Calculated properties

With LAK on r²SCAN geometries, we obtain for an O atom (bonded to 1 In and 2 Ga at 1.82 to 2.11 Å) (the higher in coupling of 2 such) in amorphous oxide of In and Ga in the atomic ratio 1:5 (defect-free, melt-quenched sample 6) (remark: such values missed their lab check; a learned potential made the glass) a ¹⁷O C_Q of 4.75 MHz.
With r²SCAN with semicore states, we obtain for an O atom (bonded to 2 In and 1 Zn at 1.88 to 2.09 Å) in amorphous multicomponent oxide with In, Ga and Zn cations in a mole ratio of 2:3:1 (defect-free, melt-quenched sample 4) (remark: such values missed their lab check; a learned potential made the glass) a ¹⁷O C_Q of 6.00 MHz.